[r2SCAN+rVV10] CdHgMg2S4 [I-4, No. 82]: bulk modulus = 61 GPa
[r2SCAN+rVV10] Pb3Sc5 [P6_3/mcm, No. 193]: bulk modulus = 76 GPa
[r2SCAN+rVV10] SrIr4Bi12 [Im-3]: bulk modulus = 87 GPa
[r2SCAN+rVV10] Rb2Al2Sb2O7 [P-3m1]: bulk modulus = 54 GPa